First-principles data

[dielectric-dependent PBE0] amorphous TiₓZr₁₋ₓO₂ (x = 0.9)/Si heterojunction (remark: a learned potential made the glass; this method failed its lab check): calculated insulator bandgap Eg = 4.836 eV
[dielectric-dependent PBE0] amorphous Al₀.₈Ta₀.₂O₁.₇/GaN heterojunction (remark: a learned potential made the glass): calculated insulator bandgap Eg = 7.099 eV
[dielectric-dependent PBE0] amorphous Zr0.8Ga0.2O1.9 on monolayer MoS2 (remark: a learned potential made the glass; this method failed its lab check): calculated insulator bandgap Eg = 5.533 eV
[dielectric-dependent PBE0] amorphous Ba₀.₈Nb₀.₂O₁.₁₁N₀.₁₂/4H-SiC heterojunction (remark: a learned potential made the glass): calculated insulator bandgap Eg = 4.317 eV
[dielectric-dependent PBE0] amorphous Sr₀.₆Ta₀.₄O₁.₆/Si heterojunction (remark: a learned potential made the glass; this method failed its lab check): calculated insulator bandgap Eg = 6.164 eV
[dielectric-dependent PBE0] amorphous SiₓZr₁₋ₓO₂ (x = 0.7)/GaN heterojunction (remark: a learned potential made the glass): calculated insulator bandgap Eg = 8.191 eV
[dielectric-dependent PBE0] amorphous Zr₀.₆Ta₀.₄O₂.₂/GaAs heterojunction (remark: a learned potential made the glass; this method failed its lab check): calculated insulator bandgap Eg = 5.487 eV
[dielectric-dependent PBE0] amorphous Al0.6P0.4O1.9 on GaN (remark: a learned potential made the glass): calculated insulator bandgap Eg = 8.619 eV